{"compound": "hydrogenated amorphous silicon carbonitride (SiCN:H) with 39% H (modelled as Si36N22C28H54)", "system": "reaction Si-H + NH3 → Si-NH2 + H2 of one molecule with one Si-H bond, at one 1.49 Å bond picked as typical, with the attacked Si bonded to 1 H and 3 C, and the leaving H to 1 Si", "method": "transition-state theory on r2SCAN+rVV10", "remark": "not checked against measurements; the glass is a bond-switching model; may be several orders of magnitude too high; no tunnelling or back reaction", "lg k at 25 °C (rate constant k in s⁻¹, reactant molecule already beside the bond)": -14.8, "common logarithm of the rate per bond in s⁻¹ at sorption equilibrium with 1 bar of gas at 25 °C": -21.6}
{"compound": "gaseous c-C4F7", "system": "name: heptafluorocyclobutyl radical", "method": "binary-encounter-Bethe (BEB) theory on Hartree-Fock orbitals with an ωB97M-V threshold", "remark": "not checked against measurements", "electron impact energy at maximum σ_ion [eV]": 123}
{"compound": "intermediate in the aqueous cleavage of the B-O bond of [B(OH)3-OH]⁻ by HF", "system": "3 further explicit waters, etchant at 1 mol/L, dissociative path; at this point: with the bond broken and nothing in its place", "method": "B3LYP-D4/C-PCM", "B-O bond distance (bond to the leaving group) [Å]": 3.584}
{"compound": "reaction Ta(HN(CH3)2)(N(CH3)2)N* → Ta(N(CH3)2)N* + HN(CH3)2* on N-terminated ε-TaN(10-11)", "method": "harmonic transition-state theory on optB88-vdW//rev-vdW-DF2", "remark": "the same calculation in rev-vdW-DF2 missed its lab check on barriers", "log10 of the forward rate coefficient in s⁻¹ at 200 °C": 1.1, "log10 of the forward rate coefficient in s⁻¹ at 300 °C": 3.5, "log10 of the forward rate coefficient in s⁻¹ at 400 °C": 5.1, "base-10 logarithm of the per-site reverse rate constant in s⁻¹ at 300 °C and unit coverages": 1.7}
{"compound": "a shorted capacitor of polar (Pca21) Hf0.5Zr0.5O2 (001) between Si-ended CoSi2(001) electrodes", "system": "16 cation planes thick, ordered alloy, fluorite-type CoSi2 strained to fit the film, abrupt single-domain model, polarization counted from cubic fluorite", "method": "LDA on r2SCAN+rVV10 geometries", "remark": "the same calculation in r2SCAN+rVV10 missed its lab check; the electrode is strained by up to 5.1%; includes any change in the interface's bonding", "n-type SBH difference between polarization states (away from minus toward the electrode) [eV]": 0.00}
{"compound": "4H-SiC (P63mc) with N on 0.781% of the C sites (3.8×10²⁰ cm⁻³)", "system": "periodic array of neutral dopants, site beside 4 Si (hexagonal), at the undoped r2SCAN lattice, site symmetry 3m, no spin-orbit coupling", "method": "r²SCAN", "remark": "not checked against measurements; another form is close in energy, and other methods may prefer it", "εF − εc for the undoped host with a jellium background at matched electron concentration [eV]": 0.212}
{"compound": "IrAl", "space_group": "Pm-3m", "system": "P migration by the interstitial mechanism, under 1 bar each of PH3 and H2, as if the solution stayed dilute and no compound formed", "method": "RPBE + harmonic transition-state theory on rescaled r2SCAN geometries and vibrations", "remark": "not checked against measurements; the real crystal is probably full of vacancies, unlike this ideal one; the small cell strains the interstitial, raising its energy; the small cell strains the saddle, raising its energy", "log10 P (permeability in atoms/m/s, T = 100 °C)": -67.4, "log10 P (permeability in atoms/m/s, T = 400 °C)": -27.0, "log10 P (permeability in atoms/m/s, T = 800 °C)": -8.2}
{"compound": "the gas-phase reaction Cu(hfac)2 → Cu(CF3C(O)CHCO)(hfac) + CF3", "system": "hfac: hexafluoroacetylacetonate", "method": "a collision-limit estimate on PBE0-D3(BJ) with Lindemann falloff", "remark": "not checked against measurements", "common logarithm of an upper bound to k in s⁻¹ at 300 °C, N2 bath gas at 100 Pa": -6.5}
{"compound": "bixbyite In2O3", "system": "nickel incorporated on the indium sublattice, S6-symmetric In site, charge +1", "method": "HSE06", "on-site force constant of Ni along the softest direction [eV/Å²]": 26.0, "Ni self-force constant in the principal direction of intermediate stiffness [eV/Å²]": 27.6, "maximum principal value of the onsite force-constant tensor Φii of the nickel atom [eV/Å²]": 27.6}
{"compound": "a-InGaZnO4", "system": "Ga atom (bonded to 4 O and 1 H; to 4 O without the defect; 1.71 Å from the defect) at interstitial H (charge -1; as H on metal; nearest metals Zn at 1.7 Å, Ga at 1.7 Å, Zn at 2.7 Å, Ga at 3.2 Å and Ga at 3.2 Å)", "method": "r²SCAN", "remark": "not checked against measurements; a learned potential made the glass; usually not the lowest form at this charge; without the cell's charged background, about 0.2 eV higher per unit of positive charge; with the core hole its sign may differ", "initial-state ΔBE(Ga 1s) vs. the Ga mean in the defect-free film [eV]": -0.07, "change in the atom's initial-state Ga 1s binding energy on introducing the defect [eV]": -0.23}
{"compound": "bare Ru(0001)", "system": "reaction HfCp(NMe2)3 → Hf(C5H5)(NMe2)2* + NMe2* (HfCp(NMe2)3 = (cyclopentadienyl)tris(dimethylamido)hafnium) at a full inhibitor layer of CF3COOH (bound by CF3COOH → C2O2F3* + ½ H2; 6.3 per nm²), less one molecule per cell,, 1.57 nm² cell", "method": "rev-vdW-DF2//r2SCAN+rVV10", "remark": "not checked against measurements; an unconfirmed saddle; the adsorbed precursor is ionized, so this holds only at about one per cell; the inhibitors move aside, over an unknown barrier", "energy barrier with respect to the adsorbed state [eV]": 2.15}
{"compound": "non-crystalline In-Zn oxide of metal composition In:Zn = 1:5", "system": "Zn atom (neighbours O at 1.92, 1.98 and 2.00 Å; H at 1.71 Å; nearest metal Zn at 2.85 Å; 1.71 Å from the defect) at an O vacancy holding one H (charge +1; as H on metal; the missing O was bonded to 4 Zn; nearest metals Zn at 1.8 Å, Zn at 1.8 Å, Zn at 2.4 Å, Zn at 2.9 Å and Zn at 3.1 Å)", "method": "LAK on r2SCAN geometries", "remark": "such values missed their lab check; a learned potential made the glass", "⁶⁷Zn C_Q [MHz]": -10.6, "EFG tensor asymmetry": 0.72}
{"compound": "CoSi", "space_group": "P213", "system": "Mn on Co's site", "method": "r²SCAN", "remark": "it's magnetic in only some functionals", "defect relaxation volume (216-site supercell) [Å^3]": 2.3, "distance from the point-defect atom to the closest silicon atom [Å]": 2.27, "Q_Bader(Mn), defect atom [e]": -0.09, "Mn defect site moment along the supercell's total magnetic moment [Bohr magnetons]": 0.77}
{"compound": "BuNH2 adsorbed on amorphous SiO2 with 4.1 OH per nm²", "system": "coverage 0.69 per nm², intact", "method": "r2SCAN+rVV10", "remark": "one small patch, and a learned potential made the glass; the surface is metastable, as it has a lower form", "shortest H···N hydrogen-bond distance (surface O-H donor) [Å]": 1.42, "largest C-N bond length change upon adsorption [Å]": 0.019}
{"compound": "metathesis reaction IrF6 + SiCl4 → IrClF5 + SiCl3F in the gas phase", "method": "r2SCAN-D4//ωB97X-D3(BJ)", "remark": "not checked against measurements; strong spin-orbit coupling is left out", "heat of reaction ΔH at 298 K [kJ mol⁻¹]": -86.9}
{"compound": "Al adatom on free-standing 1L 1H-MoS2 with a V_Mo + 3V_S defect complex of adjacent sites, cut from the upper face", "system": "at the transition state for passing through", "method": "r2SCAN+rVV10", "remark": "the top is a crossing of two electronic states", "energy required to deform the sheet [eV]": 1.05}
{"compound": "amorphous HfO2 surface at a coverage of 6.7 F atoms per nm²", "system": "surface F atom (bonded to 2 Hf; 1.6 Å below the surface's top heavy atom; one of 7 alike)", "method": "r2SCAN ΔSCF on r2SCAN+rVV10 geometries", "remark": "its lab check passed, but had no case like this; one small patch, and a learned potential made the glass; the surface is metastable, as it has a lower form", "fluorine 1s ionisation energy referred to the vacuum level and calibrated against one measured line [eV]": 691.22}
{"compound": "RhSi(011) surface reaction SiHOC(CH3)(CHC(CH3)(O)) → SiOC(CH3)(CHC(CH3)(O)) + H (all species adsorbed, Si termination, MnP prototype, axes b < a < c)", "method": "optB88-vdW//rev-vdW-DF2", "remark": "the same calculation in rev-vdW-DF2 missed its lab check", "activation energy from the adsorbed reactant [eV]": 0.87}
{"compound": "Ti(N(CH3)2)Cp adsorbed on Si-terminated C54-TiSi2(111)", "method": "RPBE//rev-vdW-DF2", "remark": "the same calculation in rev-vdW-DF2 missed its lab check", "formation energy (reference phases: Ti(s), CH4(g), NH3(g), H2(g)) [eV]": 7.09}
{"compound": "amorphous Al2O3 film surface with an areal OH density of 7.2/nm²", "system": "reaction O-H* + MoO2Cl2 → O-MoO2Cl* + HCl at a full inhibitor layer of hexafluoroacetylacetone (enol) (bound by Hhfac + OH* → C5HO2F6* + H2O; 2.7 per nm²), 1.11 nm² cell", "method": "r2SCAN+rVV10", "remark": "one patch of a glass that a learned potential made; the slab has a lower form", "qB(reacting O, TS) from Bader charge analysis [e]": -1.33, "qB(reacting H, TS) from Bader charge analysis [e]": 0.47, "qB(reacting Mo, TS) from Bader charge analysis [e]": 2.60, "qB(reacting Cl, TS) from Bader charge analysis [e]": -0.47}
{"compound": "gas-phase reaction InH2F → InH + HF", "method": "PBE0-D3(BJ)", "remark": "not checked against measurements", "heat of reaction at 298 K (ΔH, negative if exothermic) [kJ mol⁻¹]": 76.8, "ΔrS(298 K, 1 bar) [J/(mol K)]": 116}
{"compound": "Ru on the Cu site at the (101)[010] symmetric tilt grain boundary of θ-CuAl2", "system": "1.08 solute atoms per nm²", "method": "r²SCAN", "remark": "not checked against measurements; a lower structure of the clean boundary exists", "most-stable-site segregation energy, bulk CuAl2 same-site reference, negative when bound [eV]": -0.27}
{"compound": "non-crystalline In–Ga–Zn oxide with [In]:[Ga]:[Zn] = 3:2:1", "system": "O atom (neighbours Ga at 1.86 Å (which has 4 O), In at 2.12 Å (4 O), In at 2.44 Å (6 O), In at 2.49 Å (6 O); 2.95 Å from the defect) at an O vacancy (charge +1; the missing O was bonded to 3 In and 1 Ga; nearest metals Ga at 1.5 Å, In at 1.9 Å, In at 2.3 Å, In at 2.9 Å and Ga at 3.7 Å)", "method": "LAK on r2SCAN geometries", "remark": "not checked against measurements; a learned potential made the glass; this form is never the stable one in HSE06", "A_iso(¹⁷O) [MHz]": -39.3, "¹⁷O hyperfine tensor eigenvalue closest to zero [MHz]": -24.8, "intermediate-magnitude principal value of the ¹⁷O hyperfine tensor [MHz]": -25.0, "¹⁷O HFC tensor principal value of greatest magnitude [MHz]": -68.2}
{"compound": "Rh", "space_group": "#225", "system": "fluorine at an interstitial site, most stable site, F next to 4 Rh", "method": "r²SCAN", "F vibrational energy ħω (lowest of three modes, frozen host lattice) [meV]": 57, "intermediate ħω of the three localized F modes in a rigid host lattice [meV]": 57, "highest F vibrational frequency ħω in the rigid-lattice approximation [meV]": 57}
{"compound": "Si", "system": "magnesium at an interstitial site, charge +2", "method": "PBEsol", "separation between the magnesium atom and each of its 4 nearest silicon atoms [Å]": 2.50, "Mg–Si bond-stretching force constant (4 nearest Si neighbours) [eV/Å²]": 5.0, "5th to 10th shortest Mg–Si interatomic distance [Å]": 2.77, "radial spring constant between magnesium and the 5th to 10th closest silicon atoms [eV/Å²]": 2.1}
{"compound": "Hf0.25Zr0.75O2:Y (Pca2₁, 12.5% cation-site substitution, 3.12% of O sites vacant for charge balance)", "system": "stress-free, one quasi-random Zr21Hf7Y4O62 cell, single domain, axis 1 the long one and 3 along the polarization as counted from fluorite", "method": "r2SCAN+rVV10", "remark": "not checked against measurements; a more distorted form of the stress-free polar phase is lower", "elastic constant C11 [GPa]": 344, "elastic constant C22 [GPa]": 382, "elastic constant C33 [GPa]": 368, "elastic constant C23 [GPa]": 133, "elastic constant C13 [GPa]": 114, "elastic constant C12 [GPa]": 146}
{"compound": "diamond (C)", "system": "substitutional sulfur, neutral", "method": "r²SCAN", "off-center displacement of S [Å]": 0.29}
{"compound": "gas-phase reaction Al(Me-amd)Cl2 → Al(CH3NC(CH3)NCH2)Cl2 + H", "system": "Me-amd: N,N'-dimethylacetamidinate", "method": "rev-vdW-DF2//PBE0-D3(BJ)", "remark": "not checked against measurements", "ΔH_rxn at 298 K [kJ mol⁻¹]": 355.4}
{"compound": "β-Si3N4", "space_group": "P63/m", "system": "Sb on N's site, charge +1, spin 1/2, on the N site with 3 Si at a mean 1.74 Å, about Cs symmetry, nucleus: Si with 4 N at 1.72 to 1.74 Å, 4.17 Å from the atom with the most spin, mean of 2 alike", "method": "PBEsol on HSE06 geometries", "remark": "this charge is never the stable one; the isotropic part lacks core polarization", "Fermi-contact hyperfine coupling a for silicon-29 [MHz]": -11.8, "axial spin-dipolar term b of the ²⁹Si A-tensor (A∥ = a_iso + 2b) [MHz]": -1.05}
{"compound": "gas-phase dissociative ionization e⁻ + mmp → CH3OCH2C(O)CH3⁺ + CH3 + 2 e⁻", "system": "parent molecule: 1-methoxy-2-methyl-2-propoxyl radical", "method": "PBE0-D3(BJ)//ωB97X-D3(BJ)", "remark": "not checked against measurements", "thermochemical threshold at 0 K [eV]": 9.08}
{"compound": "bare TiN(100)", "system": "reaction MoCl5 → MoCl4* + Cl* at a full inhibitor layer of pivalic acid (bound by tBuCOOH → C5H9O2* + ½ H2; 3.9 per nm²), 1.78 nm² cell, gas at 10 Pa", "method": "transition-state theory on rev-vdW-DF2//r2SCAN+rVV10", "remark": "not checked against measurements; a product has no bond to the surface, and might desorb; an unconfirmed saddle; each molecule is taken to wait as the bound ion; the adsorbed precursor is ionized, so this holds only at about one per cell; the product can fall back, so it assumes a further step that takes 1 s; the reference layer relaxed to a lower form; with estimated vibrations", "lg(r_net / s⁻¹) per site, competing pathways excluded, T = 250 °C": -8.8, "lg(r_net / s⁻¹) per site, competing pathways excluded, T = 400 °C": -7.4, "lg(r_net / s⁻¹) per site, competing pathways excluded, T = 550 °C": -7.6}
{"compound": "CH3NH2(ads) → CH3(ads) + NH2(ads) on Cu(111)", "method": "optB88-vdW//rev-vdW-DF2", "remark": "the same calculation in rev-vdW-DF2 missed its lab check", "activation energy from the adsorbed reactant [eV]": 2.25, "apparent activation energy relative to the gas-phase reactant [eV]": 1.38}